First-principles data

- reaction Ru(Me-amd)2(CO)2* → Ru(Me-amd)(CO)2* + Me-amd* on Al-terminated RuAl(100) precovered with 22.3 Ru per nm², 1.61 nm² cell, Me-amd: N,N'-dimethylacetamidinate: optB88-vdW//rev-vdW-DF2 (remark: the same calculation in rev-vdW-DF2 missed its lab check on clean surfaces' barriers; the surface itself rearranges; the layer rearranges into a higher form than its reference, and a lower one may exist; the search may have missed a lower arrangement of the layer; no saddle, as the path falls straight to the products; the top lies below the separated reactants or products) apparent barrier along the proposed path, referenced to the gas-phase reactant -6.59 eV
- Mo((CH3)3CN)2Cl2* -> Mo((CH3)3CN)Cl2* + (CH3)3CN* on Mo(110) with 14.3×10¹⁴ Zn cm⁻² preadsorbed, 1.75 nm² surface supercell: r2SCAN+rVV10//rev-vdW-DF2 (remark: the same calculation in rev-vdW-DF2 missed its lab check on clean surfaces' barriers; the barrier may be far too high, as the top wasn't joined to the reactant; no saddle, as the path falls straight to the products) apparent barrier along the proposed path, referenced to the gas-phase reactant -0.92 eV
- reaction Al(CH3CH(CH2)CH3)3* → Al(CH3CH(CH2)CH3)2* + CH3CH(CH2)CH3* on Al-terminated θ-CuAl2(001) precovered with 1.6 hfac per nm², 1.83 nm² cell, hfac: hexafluoroacetylacetonate: RPBE//rev-vdW-DF2 (remark: the barrier may be far too high, as the top wasn't joined to the reactant; no saddle, as the path falls straight to the products) apparent barrier along the proposed path, referenced to the gas-phase reactant 2.67 eV
- I2* dissociation into 2 I* on the Al/Ni-terminated NiAl(110) surface: optB88-vdW//rev-vdW-DF2 (remark: the same calculation in rev-vdW-DF2 missed its lab check; no saddle, as the path falls straight to the products; a reactant or product has no intact minimum) apparent barrier along the proposed path, referenced to the gas-phase reactant -1.35 eV
- O3(ads) → O2(ads) + O(ads) on acetylacetonate-covered Ir(111) (1.9 ligands/nm²), 1.61 nm² cell, acac: acetylacetonate: rev-vdW-DF2 (remark: this method missed its lab check on clean surfaces' barriers; no saddle was found on the path) apparent barrier along the proposed path, referenced to the gas-phase reactant -2.86 eV
- SiH2F2(ads) → SiHF2(ads) + H(ads) on the Rh(211) surface: RPBE//rev-vdW-DF2 (remark: it probably has a faster way to split; no saddle, as the path falls straight to the products; a reactant or product has no intact minimum; further bonds break past the saddle) apparent barrier along the proposed path, referenced to the gas-phase reactant -1.21 eV
- dissociation of adsorbed RuF5 into RuF4* and F* on the Ru/Si-terminated (110) surface of CsCl-type RuSi at a H precoverage of 10.3 nm⁻², 0.97 nm² surface supercell: optB88-vdW//rev-vdW-DF2 (remark: the same calculation in rev-vdW-DF2 missed its lab check on clean surfaces' barriers; the barrier may be far too high, as the path may not begin at the reactant's lowest pose; the layer rearranges into a higher form than its reference, and a lower one may exist; the barrier may be far too high, as the top wasn't joined to the reactant; no saddle, as the path falls straight to the products) apparent barrier along the proposed path, referenced to the gas-phase reactant -4.01 eV